Computed values

HISS gives SrCaNiZn in No. 160 (remark: doubtful) a Fermi velocity averaged over the Fermi surface of 5.701 10⁵ m/s.
PBEsol predicts that a (001) slab of Sc6Ag5Sn in No. 71 (7.2 Å thick) has a surface energy per unit area of 1.30 J m⁻².
GFN1-xTB (tight binding) predicts that In2Al3GaP6 in No. 8 has a ΔE_mix vs. C2/m InGa2P3 and C2/m InAl2P3 of -41.83 meV atom⁻¹.
GW (G₀W₀@r2SCAN) gives a (100) slab of ZrSnS4 in No. 4 (6.2 Å thick) a calculated lowest direct band-gap energy E_dir of 3.428 eV.